DFT results

When the reaction HCOOH* → HCO* + OH* on Rh(111) precovered with 9.9 CO per nm² (1.01 nm² cell) is calculated with rev-vdW-DF2 (remark: the barrier may be too high, as the path starts above the reactants' lowest state), the C-O bond length in the transition state (breaking bond) is 2.16 Å, the magnitude of the TS imaginary frequency with the slab atoms held fixed is 143 cm⁻¹, the q_ads(TS), net Bader charge is -0.41 e and the change in forward activation energy on including zero-point energy is -0.09 eV. When the reaction CO* → C* + O* on Si-terminated tetragonal MoSi2(112) is calculated with rev-vdW-DF2 (remark: the surface itself rearranges), the C-O bond length in the transition state (breaking bond) is 1.83 Å, the magnitude of the TS imaginary frequency with the slab atoms held fixed is 429 cm⁻¹, the q_ads(TS), net Bader charge is -2.65 e and the change in forward activation energy on including zero-point energy is -0.06 eV. We ran rev-vdW-DF2 on *CH2C(O)CHC(C)O → *CH2C(O)CHCC + *O over Ru(10-11) and found that its C-O bond length in the transition state (breaking bond) is 2.01 Å, its magnitude of the TS imaginary frequency with the slab atoms held fixed is 427 cm⁻¹, its q_ads(TS), net Bader charge is -1.83 e and its change in forward activation energy on including zero-point energy is -0.08 eV. When the dissociation of adsorbed HCHO into adsorbed CH2 and O on the Al/Co-terminated CoAl(110) surface is calculated with rev-vdW-DF2, the C-O bond length in the transition state (breaking bond) is 1.79 Å, the magnitude of the TS imaginary frequency with the slab atoms held fixed is 496 cm⁻¹, the q_ads(TS), net Bader charge is -1.53 e and the change in forward activation energy on including zero-point energy is -0.06 eV.